Formula & Symmetry & System & Functional & Remark & Calculated E$_g$ [eV] \\
\hline
Y$_2$ScAlO$_6$ (010) surface & P2$_1$/c & 5.5 Å film & GGA-PBEsol & - & 3.3 \\
ScZr$_2$Zn$_6$ & P6/mmm & - & r²SCAN+rVV10 & - & 0.0 \\
Fe$_5$B$_2$ (100) surface & Cmmm & 5.8 Å film & HSE & - & 0.0 \\
FeSN & Pmn2$_1$ & - & HSE03 & - & 0.0 \\
AgCu$_3$ & - & (110)-oriented slab, about 8 Å thick ({100} on the underlying cubic axes) & r²SCAN & - & 0.0 \\
Mg$_5$Y & - & (101)-oriented slab, about 13 Å thick ({301} on the underlying tetragonal axes), with Ag for the outermost Mg & GGA-PBEsol & - & 0.0 \\
MgCd$_3$Se$_3$Te & P3m1 & - & r²SCAN+D3(BJ)+SOC & - & 0.6 \\
RuNbO$_4$ (001) surface & P$\bar{4}$2$_1$m & 11.5 Å film & HSE & doubtful & 0.4 \\